{"compound": "Cd2SeTe", "space_group": "F-43m", "method": "DFT-r2SCAN", "energy relative to the ordered R3m structure [meV atom⁻¹]": 0.104}
{"compound": "ordered In0.5Al0.5P", "space_group": "Ima2, #46", "method": "DFT-PBEsol", "energy relative to the ordered R3m structure [meV atom⁻¹]": -6.797}
{"compound": "ordered Ga0.5Al0.5N", "space_group": "Ima2, #46", "method": "MACE-MPA-0 (machine-learned potential)", "energy relative to the ordered R3m structure [meV atom⁻¹]": -0.480}
{"compound": "Al2SbP", "space_group": "P-4m2", "system": "Pm order with 67% unlike pairs", "method": "PBEsol+D3(BJ)", "remark": "doubtful: it includes the strain energy of another functional's geometry", "energy relative to the ordered R3m structure [meV atom⁻¹]": -16.15}
{"compound": "Cs4SnTeS3", "space_group": "Cm, #8", "system": "ordered Cm structure with 50% unlike-atom pairs", "method": "DFT (LDA)", "remark": "doubtful: it includes the strain energy of another functional's geometry", "energy relative to the ordered R3m structure [meV atom⁻¹]": -0.034}
{"compound": "HfNbCN", "space_group": "C2, #5", "method": "RPBE", "remark": "doubtful: it includes the strain energy of another functional's geometry", "energy relative to the ordered R3m structure [meV atom⁻¹]": -2.064}
{"compound": "Ge4SeS3", "space_group": "Cm", "method": "r2SCAN+rVV10", "remark": "doubtful: it includes the strain energy of another functional's geometry", "energy relative to the ordered R3m structure [meV atom⁻¹]": -0.893}
{"compound": "Y3Sc4N7", "space_group": "R-3m, #166", "system": "ordered R-3m structure with 43% unlike-atom pairs", "method": "DFT (LDA)", "remark": "doubtful: it includes the strain energy of another functional's geometry", "energy relative to the ordered R3m structure [meV atom⁻¹]": -1.236}